SeI⁻(g) → Se⁻(g) + I(g) by ωB97M-V//ωB97X-D3(BJ) (remark: not checked against measurements) -> D(0 K) 2.32 eV
gas-phase dissociation BCl2(NMe3)⁻ (in loosely held pieces) → BCl2⁻ + NMe3 by ωB97M-V//ωB97X-D3(BJ) (remark: not checked against measurements) -> D(0 K) 0.22 eV
gas-phase dissociation V(OMe)3⁻ → V(OMe)2⁻ + OCH3 by ωB97M-V//ωB97X-D3(BJ) (remark: not checked against measurements) -> D(0 K) 3.76 eV
gas-phase dissociation SnMe2⁻ → SnMe⁻ + CH3 by ωB97M-V//ωB97X-D3(BJ) (remark: not checked against measurements) -> D(0 K) 2.25 eV
the gas-phase dissociation CoI(CO)⁺ → CoI + CO⁺ by ωB97M-V//ωB97X-D3(BJ) (remark: not checked against measurements; a ground state's spin is unsure) -> D(0 K) 7.30 eV
gas-phase reaction C2N2⁻ → NCC⁻ + N, parent molecule: cyanogen by ωB97M-V//ωB97X-D3(BJ) (remark: not checked against measurements) -> D(0 K) 6.18 eV
gas-phase reaction AuCl3⁻ → AuCl2⁻ + Cl by ωB97M-V//ωB97X-D3(BJ) (remark: not checked against measurements) -> D(0 K) 1.35 eV
gas-phase dissociation ZrCl2(NEtMe)⁺ (rearranged) → ZrCl2⁺ + NEtMe by ωB97M-V//ωB97X-D3(BJ) (remark: not checked against measurements) -> D(0 K) 4.69 eV
unimolecular decomposition of the free AlCl3(CO) cation to Cl + AlCl2(CO)⁺ by ωB97M-V//ωB97X-D3(BJ) (remark: not checked against measurements) -> D(0 K) 1.25 eV
the gas-phase dissociation MoCp2(OH)2⁺ → MoCp(OH)2⁺ + Cp by ωB97M-V//ωB97X-D3(BJ) (remark: not checked against measurements; a ground state's spin is unsure) -> D(0 K) 2.38 eV
formation of the SiH3⁻ fragment ion from gas-phase AsH(SiH3)⁻ by neutral loss of AsH by ωB97M-V//ωB97X-D3(BJ) (remark: not checked against measurements) -> D(0 K) 2.90 eV
the gas-phase dissociation HfCp(NH2)2⁺ → Hf(NH2)2⁺ + Cp by ωB97M-V//ωB97X-D3(BJ) (remark: not checked against measurements) -> D(0 K) 5.12 eV
gas-phase dissociation AlH(OMe)2⁺ → AlH(OMe) + OCH3⁺ (rearranged) by ωB97M-V//ωB97X-D3(BJ) (remark: not checked against measurements) -> D(0 K) 2.39 eV
gas-phase dissociation GeCl2(NHMe2)⁻ (in loosely held pieces) → GeCl2⁻ + HNMe2 by ωB97M-V//ωB97X-D3(BJ) (remark: not checked against measurements) -> D(0 K) 0.38 eV
gas-phase dissociation Rh(MeCp)(C4H6)⁺ → Rh(C4H6) + MeCp⁺, ligand: butadiene by ωB97M-V//ωB97X-D3(BJ) (remark: not checked against measurements; a ground state's spin is unsure) -> D(0 K) 5.56 eV
gas-phase dissociation Ru(acac)2(CO)2⁺ → Ru(acac)2(CO)⁺ + CO, acac: acetylacetonato by ωB97M-V//ωB97X-D3(BJ) (remark: not checked against measurements) -> D(0 K) 1.18 eV